{"compound": "InGaAl2O6", "space_group": "Cm, No. 8", "system": "ε_[100] = -1%, uniaxial", "method": "PBE", "cell length a [Å]": 11.34, "cell parameter along the b axis [Å]": 3.173, "unit-cell edge length c [Å]": 6.805, "ρ_calc [g/cm³]": 4.810, "mean nearest-neighbor separation [Å]": 1.850, "smallest first-neighbour distance of oxygen [Å]": 1.747}
{"compound": "WMo2N3", "space_group": "P63/mmc", "system": "-2.4% biaxial strain in the (0001) plane", "method": "PBEsol", "cell length a [Å]": 2.765, "unit-cell edge length c [Å]": 17.27, "ρ_calc [g/cm³]": 12.13, "mean nearest-neighbor separation [Å]": 2.145, "smallest first-neighbour distance of tungsten [Å]": 2.148, "longest W–neighbour distance in the first coordination sphere [Å]": 2.148}
{"compound": "AuBiNF", "space_group": "P3m1, No. 156", "method": "PBE+D3(BJ)", "cell length a [Å]": 3.538, "unit-cell edge length c [Å]": 6.906, "ρ_calc [g/cm³]": 9.734, "mean nearest-neighbor separation [Å]": 2.266}
{"compound": "K4Na2Ni2O5", "space_group": "P4_2/mnm, No. 136", "method": "PBE+U", "cell length a [Å]": 6.590, "unit-cell edge length c [Å]": 10.83}
{"compound": "MnSnSe3", "space_group": "R3", "method": "PBE", "cell length a [Å]": 6.776, "unit-cell edge length c [Å]": 18.71, "ρ_calc [g/cm³]": 5.499, "mean nearest-neighbor separation [Å]": 2.589, "smallest first-neighbour distance of tin [Å]": 2.799, "longest Sn–neighbour distance in the first coordination sphere [Å]": 2.871}
{"compound": "PtNiGeSi", "space_group": "Pmn2_1, No. 31", "system": "ε_[001] = -0.8%, uniaxial", "method": "PBEsol", "cell length a [Å]": 3.506, "cell parameter along the b axis [Å]": 5.525, "unit-cell edge length c [Å]": 5.801, "ρ_calc [g/cm³]": 10.47, "mean nearest-neighbor separation [Å]": 2.396, "smallest first-neighbour distance of germanium [Å]": 2.427}
{"compound": "ordered W0.5Mo0.5N", "space_group": "P3m1, No. 156", "method": "PBE", "cell length a [Å]": 2.861, "unit-cell edge length c [Å]": 11.52, "ρ_calc [g/cm³]": 12.52, "mean nearest-neighbor separation [Å]": 2.164}
{"compound": "NbTi3O8", "space_group": "Immm, No. 71", "method": "PBEsol", "cell length a [Å]": 5.929, "cell parameter along the b axis [Å]": 6.559, "unit-cell edge length c [Å]": 6.607, "ρ_calc [g/cm³]": 4.712, "mean nearest-neighbor separation [Å]": 1.964, "smallest first-neighbour distance of titanium [Å]": 1.945}
{"compound": "ordered K0.5Rb0.5Au", "space_group": "Fm-3m, No. 225", "method": "PBE", "cell length a [Å]": 8.225, "ρ_calc [g/cm³]": 6.189, "mean nearest-neighbor separation [Å]": 3.562, "smallest first-neighbour distance of potassium [Å]": 3.562, "longest K–neighbour distance in the first coordination sphere [Å]": 3.562}
{"compound": "HfZrNbN3", "space_group": "P3m1, No. 156", "system": "biaxially strained by +1.5% in the (0001) plane", "method": "PBE", "cell length a [Å]": 3.253, "unit-cell edge length c [Å]": 7.700, "ρ_calc [g/cm³]": 9.524, "mean nearest-neighbor separation [Å]": 2.252, "smallest first-neighbour distance of nitrogen [Å]": 2.241, "longest N–neighbour distance in the first coordination sphere [Å]": 2.335}
{"compound": "GaAl2N3", "space_group": "Cm", "method": "PBE", "cell length a [Å]": 11.58, "cell parameter along the b axis [Å]": 3.157, "unit-cell edge length c [Å]": 7.477, "ρ_calc [g/cm³]": 4.166, "mean nearest-neighbor separation [Å]": 1.913, "conventional unit-cell parameter β [degrees]": 104.9}
{"compound": "Ba2RuVO6", "space_group": "P4/mmm, No. 123", "system": "ε_[110] = +2%, uniaxial", "method": "PBE", "cell length a [Å]": 4.072, "unit-cell edge length c [Å]": 7.848, "ρ_calc [g/cm³]": 6.672, "mean nearest-neighbor separation [Å]": 2.143, "smallest first-neighbour distance of vanadium [Å]": 1.867, "longest V–neighbour distance in the first coordination sphere [Å]": 2.036}